Simulation summary

When SiClI* → SiCl* + I* on the Si-terminated tetragonal MoSi2(112) surface is calculated with rev-vdW-DF2 (remark: this method missed its lab check), the forward activation barrier from the adsorbed reactant is 0.06 eV.
We ran r2SCAN + T-matrix and Boltzmann transport on Ga on Al's site in zinc-blende AlAs (space group F-43m) (neutral, 1e20 defects/cm³) (remark: this method missed its lab check) and found that its mean inverse phonon lifetime at 0.5 THz from the defect mass difference alone is 0.0052 ns⁻¹, its mean inverse phonon lifetime at 1 THz from the defect mass difference alone is 0.10 ns⁻¹, its mean inverse phonon lifetime at 1.5 THz from the defect mass difference alone is 0.74 ns⁻¹, its mean inverse phonon lifetime at 2 THz from the defect mass difference alone is 4.7 ns⁻¹, its mean inverse phonon lifetime at 3 THz from the defect mass difference alone is 24 ns⁻¹ and its mean inverse phonon lifetime at 4 THz from the defect mass difference alone is 13 ns⁻¹.
We ran transition-state theory on HSE06-D3(BJ)//r2SCAN+rVV10 on the reaction O-H* + HfCl4 → O-HfCl3* + HCl at a full inhibitor layer of trimethoxy(propyl)silane (bound by Si(nPr)(OMe)3 + H* → SiC5H13O2* + CH4O; 2.5 per nm²) on a-HfO2 (6.7 OH/nm²) (1.19 nm² cell, gas at 10 Pa) (remark: not checked against measurements; from a constrained structure, not a true saddle; one patch of a glass that a learned potential made; the true top may be higher; with estimated vibrations) and found that its decadic logarithm of the rate coefficient in s⁻¹ for reaction out of the adsorbed state at 250 °C is -2.2.
When an O atom (bonded to 3 Ga; 3.88 Å from the defect) at interstitial H (charge +1; as a hydroxyl; nearest metals Ga at 2.4 Å, Ga at 2.6 Å, Ga at 2.6 Å, Ga at 3.1 Å and Ga at 3.4 Å) in amorphous form of Ga2O3 is calculated with LAK on r2SCAN geometries (remark: such values missed their lab check; a learned potential made the glass; includes a lasting rearrangement of the glass), the ¹⁷O quadrupolar coupling constant C_Q is 4.96 MHz.
When Hf0.5Zr0.5O2 with the monoclinic P21/c structure and dual cation substitution by Ge (3.12%) and Ti (3.12%) (stress-free, one quasi-random Hf15Zr15GeTiO64 cell) is calculated with DFT (LDA) (remark: not checked against measurements), the min(a_pc, b_pc, c_pc) is 5.050 Å, the pseudocubic lattice parameter b_pc, with a_pc ≤ b_pc ≤ c_pc is 5.131 Å and the length of the longest pseudocubic cell edge is 5.231 Å.
When the gas-phase ion-pair formation e⁻ + Ni(EtCp)(OH) → Ni(EtCp)⁺ + OH⁻ + e⁻ is calculated with PBE0-D3(BJ)//ωB97X-D3(BJ) (remark: not checked against measurements; a ground state's spin is unsure), the E_th (thermochemical, 0 K) is 9.03 eV.
When the H interstitial (H_i) in magnesium monoxide (charge +1, C3v symmetry, local vibrational mode: the 2nd highest of 2, a bend or wag of H across its bond to O, 2-fold degenerate) is calculated with PBEsol at r2SCAN's lattice, the wave number within the harmonic approximation is 1137 cm-1.
We ran r2SCAN on r2SCAN+rVV10 geometries on Zr-doped 180° (010) domain wall (Zr on the Hf site) in the polar orthorhombic Pca2_1 phase of Hf0.5Zr0.5O2 (with the tetragonal pattern kept and the polar layers in register, cations ordered in planes that alternate along c, at -2% biaxial strain across the polar axis, charge 0, defect at (0, 0, 0) of the non-polar parent's cell, one defect per 53 Å² of wall, wall moving with oxygen staying in its cation tetrahedron) (remark: not checked against measurements; corrected for a drift in the clean cell's energy) and found that its barrier to the wall stepping through the defect in the more favourable direction is 0.077 eV, its ΔE‡ of the domain-wall step through the defect, harder direction is 0.126 eV, its overall energy barrier for the domain wall to pass the defect, easier direction is 0.150 eV and its highest overall energy barrier for domain-wall motion past the defect in the harder direction is 0.155 eV.
We ran r2SCAN+rVV10//rev-vdW-DF2 on OH adlayer on Si-terminated TiSi2 (C54) (111) (1.36 nm² cell) (remark: not checked against measurements; the surface itself rearranges; at best metastable in rev-vdW-DF2; may be far too high, as forms that rebuild the surface were set aside) and found that its average formation energy per adsorbate with respect to H2O and H2 gases, 15.4 adsorbates/nm² is -1.17 eV and its average formation energy per adsorbate with respect to H2O and H2 gases, 17.6 adsorbates/nm² is -1.09 eV.
We ran RPBE on r2SCAN+rVV10 geometries on one Pd atom on free-standing graphene with a single C vacancy, at 2% biaxial tension (remark: not checked against measurements; leaving the opening costs more) and found that its cross-layer diffusion barrier starting at the landing site is 2.92 eV.
We ran harmonic transition-state theory on r2SCAN+rVV10//rev-vdW-DF2 on the reaction CNH2* → NH2* + C* on Ni/Si-terminated NiSi(010) (axes b < a < c) (remark: the same calculation in rev-vdW-DF2 missed its lab check on barriers) and found that its log10 k_fwd (s⁻¹) at 200 °C is 4.2, its log10 k_fwd (s⁻¹) at 300 °C is 5.8, its log10 k_fwd (s⁻¹) at 400 °C is 7.0 and its log10 of the site-normalized backward rate constant in s⁻¹ at unit coverages, 300 °C is 1.5.
When the reaction Ga (second layer) + Si (top layer) → Ga (top layer) + Si (second layer) (direct exchange between the top two layers; the two bonded atoms swap places directly, with no adatom or vacancy to help) on adsorbate-free Si(001)-(2×1) strained biaxially by −1.5% in the surface plane (2.29 nm² cell) is calculated with HSE06-D3(BJ)//r2SCAN+rVV10 (remark: not checked against measurements; its electronic state is in doubt), the ΔE_rxn is -0.52 eV and the reaction energy to the product, at the best site found is -0.68 eV.
We ran DFT-PBEsol on non-polar orthorhombic (Pbcn) HfO2 with Al on 12.5% of the cation sites and compensating vacancies on 3.12% of the O sites, with the dopants filling adjacent cation planes in turn, normal to the polar phase's c axis (stress-free, Hf28Al4O62 cell) (remark: not checked against measurements) and found that its relative energy with respect to the ferroelectric Pca2_1 phase is 44.7 meV per formula unit.
We ran r2SCAN with half a core hole on an O atom (neighbours Zn at 1.92 Å (which has 3 O), Zn at 2.05 Å (4 O), Zn at 2.06 Å (4 O), In at 2.18 Å (5 O); 2.78 Å from the defect) at an O vacancy (charge +2; the missing O was bonded to 4 Zn; nearest metals Zn at 2.4 Å, Zn at 2.5 Å, Zn at 2.5 Å, Zn at 2.6 Å and Zn at 2.8 Å) in amorphous In-Zn-O with In:Zn = 1:3 (1 eV broadening, energy scale calibrated to ZnO's measured peak) (remark: not checked against measurements; a learned potential made the glass) and found that its O K-edge absorption cross section at the 1st of 4 peaks is 1.13 Mb, its absolute height of the 2nd of 4 peaks in the oxygen K-edge absorption spectrum is 0.61 Mb, its maximum cross-section of the 3rd of 4 peaks in the O K-edge absorption spectrum is 0.52 Mb and its O K-edge NEXAFS peak height (absolute cross section, 4th of 4 peaks) is 0.56 Mb.
We ran rev-vdW-DF2 on the band of the symmetric Si-Cl stretch of Cl bonded to Si (mixed with the motion of the slab's own bonds; skeletal bend at Si bonded to three Cl and O; one mode per cell) at the reacting site after the step O-H* + Si(nPr)Cl3 → O-SiCl3* + C3H8 on α-cristobalite SiO2(101) with 4.9 single silanols per nm² (1.6 nm² cell) (remark: such values missed their lab check in r2SCAN+rVV10; the product may have lower forms; less sure, as it couples to atoms that were held) and found that its wave number (harmonic) is 436 cm-1.
When the gas-phase addition MoO2Br2 + H2O → MoO(OH)2Br2 is calculated with PW6B95-D3(BJ)//ωB97X-D3(BJ) (remark: not checked against measurements), the 298 K reaction enthalpy is 3.3 kJ mol⁻¹.
When Si(CH3)3–CH3 + H3O⁺(aq) (Si–C acid hydrolysis, low-k OSG cluster model) (3 further explicit waters, etchant at 1 mol/L, dissociative path) is calculated with ωB97M-V/C-PCM//B3LYP-D4 (remark: this method missed its lab check; probably too high, as the hydronium must stay beside the bond), the Gibbs free energy of activation ΔG‡ at 25 °C for the greatest climb from the reactants or any previously reached minimum is 158.6 kJ mol⁻¹ and the common logarithm of the transition-state theory (TST) rate per bond per second in 1 molar etchant at 25 °C is -15.0.
When an isolated pair of neutral Be and Cu atoms (lowest electronic state found, relative to the separate atoms) is calculated with scalar-relativistic MP2 (remark: not checked against measurements), the pair interaction energy at an interatomic distance of 1.4 Å is 2.038 eV, the pair interaction energy at an interatomic distance of 1.5 Å is 0.629 eV, the pair interaction energy at an interatomic distance of 1.6 Å is -0.302 eV and the pair interaction energy at an interatomic distance of 1.8 Å is -1.221 eV.
When hydrogen interstitial close to the amorphous ZrO2/amorphous Al2O3 interface (1.7 Å into the amorphous Al2O3 from interface 1, bonded to 1 O at charge +1, bonded to 1 Al at charge -1) is calculated with DFT (r2SCAN) (remark: one site in one model; the H stays a proton, with its electrons on the stack's own atoms; the same calculation in HSE06 missed its lab check), the effective correlation energy U_eff at charge state 0 is -1.52 eV.
We ran DFT (r2SCAN) on an O atom (bonded to 1 In, 1 Ga and 2 Zn; 3.53 Å from the defect) at interstitial H (charge +1; as a hydroxyl; nearest metals Zn at 2.5 Å, Zn at 2.6 Å, In at 2.8 Å, Zn at 2.8 Å and Zn at 2.9 Å) in amorphous 1:1:2 indium-gallium-zinc oxide (remark: not checked against measurements; a learned potential made the glass; without the cell's charged background, about 0.2 eV higher per unit of positive charge; with the core hole its sign may differ) and found that its O 1s BE shift (initial state only) vs. mean O BE of the defect-free film is 0.46 eV and its initial-state O 1s core-level shift (CLS) from the same atom's binding energy in the pristine structure is 0.02 eV.
We ran RPBE//rev-vdW-DF2 on the decomposition of surface-bound SiF2(CH3)2 to surface-bound SiF(CH3)2 and fluorine adatom on Mo(110) (remark: not checked against measurements) and found that its reaction energy E_rxn, non-interacting separate adsorbates is -0.08 eV.
We ran ωB97M-V//ωB97X-D3(BJ) on the gas-phase dissociation Si(allyl)Cl3⁺ → SiCl3⁺ + allyl (remark: not checked against measurements) and found that its ΔE of dissociation at 0 K is 1.94 eV.
We ran ωB97M-V/SMD//B3LYP-D4 on the third intermediate in the aqueous cleavage of the Si-N bond of Si(NH2)2(OH)-NHSiH3 (a cluster model of silicon nitride) by two HF (3 further explicit waters, etchant at 1 mol/L, its parts already together, associative path; at this point: adduct) and found that its bond order (Wiberg) of the Si–N linkage to the departing fragment is 0.65, its net atomic charge of the silicon centre from intrinsic atomic orbitals is 1.84 e and its q_IAO(leaving N) is -1.20 e.
We ran RPBE//rev-vdW-DF2 on the reaction H2O* + I* → HI* + OH* on Cu(111) (remark: not checked against measurements) and found that its reaction energy E_rxn, non-interacting separate adsorbates is 1.75 eV.